amorphous InGaZnO4 of low density (5.53 g/cm³), O atom (neighbours Ga at 1.86 Å (which has 4 O), In at 2.10 Å (5 O), In at 2.10 Å (4 O); 2.46 Å from the defect) at interstitial H (charge 0; as H on metal; nearest metals Zn at 1.8 Å, In at 2.2 Å, In at 3.0 Å, Zn at 3.1 Å and Zn at 3.3 Å) | HSE06 on r2SCAN geometries (remark: a learned potential made the glass; the structure isn't a minimum in HSE06; this form is never the stable one in HSE06) | Ns↑ − Ns↓ in the atom's PAW sphere 0.002 electrons | p contribution to the atom's net spin in its projector augmented-wave (PAW) sphere 0.038 electrons